When N on P's site next to a vacancy of P in zinc-blende GaP (F-43m) (charge 0, spin 1/2, about C1 symmetry, nucleus: P with 4 Ga at 2.35 to 2.38 Å, 6.16 Å from the atom with the most spin) is calculated with DFT-HSE06 (remark: this charge is never the stable one; the isotropic part lacks core polarization), the isotropic component of the phosphorus-31 hyperfine tensor is 62.9 MHz and the axial hyperfine parameter b of phosphorus-31 (with A∥ = a + 2b) is 7.37 MHz.